crystal & case & method & remark & C_Q(⁶⁷Zn) [MHz] \\
\hline
InGaZnO$_4$ in the amorphous state & Zn atom (bonded to 4 O; to 5 O without the defect; 2.14 Å from the defect) at an O vacancy (charge +2; the missing O was bonded to 2 In and 1 Zn; nearest metals Zn at 2.1 Å, In at 2.2 Å, In at 2.4 Å, Ga at 3.1 Å and Ga at 3.4 Å) & LAK on r2SCAN geometries & such values missed their lab check; a learned potential made the glass; the sign means little, as η is near 1 & 21.3 \\